Calculated properties

CoSn4 (Ccce) by PBEsol+DMFT => calculated VBM–CBM gap 0.00 eV
ScZrV2Bi2 (#107) by HSE12s => calculated VBM–CBM gap 0.00 eV
CsAsS2 (#166) by DD-RSH-CAM => calculated VBM–CBM gap 1.43 eV
RbKSb2S4 (#5), +1.6% biaxial strain in the (001) plane, other dimensions held by DD-RSH-CAM => calculated VBM–CBM gap 3.15 eV
Ta3Nb4 (#139), -2.4% biaxial strain in the (001) plane by HSE06 hybrid DFT => calculated VBM–CBM gap 0.00 eV
Fe3Ge (#225), +2.4% uniaxial strain along [111], other dimensions held by r2SCAN meta-GGA => calculated VBM–CBM gap 0.00 eV
ZnIr2Sn2 (P-3m1), on the lattice of MgIr2Sn2 by vdW-DF2 => calculated VBM–CBM gap 0.00 eV
Cu2GeSTe2 (#44), +1.5% uniaxial strain along [001] by GGA-PBEsol => calculated VBM–CBM gap 0.00 eV
Li3N (lithium nitride) (#221), +3% uniaxial strain along [001], other dimensions held by GGA-PBEsol => calculated VBM–CBM gap 0.77 eV; vs lab value: unstrained Li3N (P6/mmm): band gap = 2.2 eV (300 K)
Y2SbTe (#123) by HSE06 hybrid DFT => calculated VBM–CBM gap 0.00 eV
Sr2AlO3H (I4mm), at 6 GPa by HSE06 hybrid DFT => calculated VBM–CBM gap 5.32 eV
Nb3Mo2 (#139) by HSE12+SOC => calculated VBM–CBM gap 0.00 eV
Hg7STe6 (#166) by HSE06 hybrid DFT => calculated VBM–CBM gap 0.00 eV
Ga2SbBi (I-42d) by r2SCAN meta-GGA => calculated VBM–CBM gap 0.00 eV
In4BAs2PSb2 (#8), -1.6% biaxial strain in the (001) plane by HSE12s+SOC => calculated VBM–CBM gap 0.39 eV
Sr2NbSnO6 (#87) by HSE06 hybrid DFT => calculated VBM–CBM gap 0.00 eV
MgCdZn3Se5 (#160), on the lattice of MgCdZn3S5 by DSH => calculated VBM–CBM gap 3.02 eV
AgSbS (C2/m), at 3 GPa by HSE06 hybrid DFT (remark: doubtful: this method may have relaxed the cell to another structure than the given one) => calculated VBM–CBM gap 0.63 eV
Pd2Sn3 (#164) by GGA-PBEsol => calculated VBM–CBM gap 0.00 eV
BaLaPd2P2 (#12) by HISS => calculated VBM–CBM gap 0.00 eV
GaAlIn2As4 (#10) by HSE06 hybrid DFT => calculated VBM–CBM gap 0.00 eV
BeAg2SnS4 (#82) by HSE06 hybrid DFT => calculated VBM–CBM gap 2.08 eV
Sn2Ge2RuP4 (#1) by DFT-LDA => calculated VBM–CBM gap 0.51 eV
In2Pd3Zn (#123) by HSE06 hybrid DFT => calculated VBM–CBM gap 0.00 eV